First-principles data

MACE-MPA-0 (machine-learned potential) predicts that LaY3O8 [Cm] has a formation enthalpy of -3.03 eV/atom.
PET-OMAD-S (machine-learned potential) gives Ge5SSe3Te [I4mm] a formation enthalpy of -0.20 eV/atom.
rev-vdW-DF2 predicts that Ga6AsSb5 [Pmm2] (remark: doubtful: it includes the strain energy of another functional's geometry) has a formation enthalpy of -0.14 eV/atom.
r2SCAN+D4 gives K2HgSiS4 [I-42m] (remark: doubtful: it includes the strain energy of another functional's geometry) a formation enthalpy of -0.91 eV/atom.
r2SCAN+D3(BJ)-ATM predicts that lutetium vanadate [Cmcm] has a formation enthalpy of -3.18 eV/atom.
HSE06 hybrid DFT gives ruthenium monosilicide [Immm] a formation enthalpy of -0.74 eV/atom. In the lab, RuSi (phase not stated) shows a formation enthalpy of -84.5 kJ/mol (298 K).
SOGGA gives WMoO4 [Imm2] a formation enthalpy of -1.55 eV/atom.
DFT-LDA gives cadmium carbodiimide [R-3m] a formation enthalpy of -0.06 eV/atom.